With r2SCAN meta-GGA, we obtain for Ba$_8$RhPtAg$_2$ (P2/m, no. 10) a ΔH$_f$ of -0.33 eV per atom.
Calculations on LiNiPa$_2$S$_5$ (Cmc2$_1$, no. 36) with r2SCAN meta-GGA yield a ΔH$_f$ of -1.58 eV per atom.
With r2SCAN meta-GGA, we obtain for GdMnFeSi$_2$ (I$\bar{4}$m2, no. 119) a ΔH$_f$ of -0.58 eV per atom.
With r2SCAN meta-GGA, we obtain for La$_2$AgZn (P4/mmm, no. 123) a ΔH$_f$ of -0.30 eV per atom.
With r2SCAN meta-GGA, we obtain for Ni4ZnAl (C2/m) a ΔH$_f$ of -0.26 eV per atom.
Calculations on MnPu$_2$N$_2$Te$_2$ (C2/m, no. 12) with r2SCAN meta-GGA yield a ΔH$_f$ of -1.29 eV per atom.
Calculations on Hf$_4$TiPd (P4/mmm, no. 123) with r2SCAN meta-GGA yield a ΔH$_f$ of -0.20 eV per atom.
With r2SCAN+rVV10, we obtain for NaSr$_2$LaS$_4$ (P2/m, no. 10) a ΔH$_f$ of -2.29 eV per atom.
With r2SCAN meta-GGA, we obtain for La$_3$Y$_2$NpN$_6$ (C2/m, no. 12) a ΔH$_f$ of -1.68 eV per atom.
With r2SCAN+U, we obtain for Lu$_2$CuO$_4$ (I4/mmm, no. 139) a ΔH$_f$ of -2.97 eV per atom.
Calculations on Ta$_2$Nb$_5$Pd$_2$ (P$\bar{1}$, no. 2) with r2SCAN meta-GGA yield a ΔH$_f$ of -0.14 eV per atom.
With r2SCAN+rVV10, we obtain for Fr$_2$CuI$_4$ (P2$_1$/m, no. 11) a ΔH$_f$ of -1.07 eV per atom.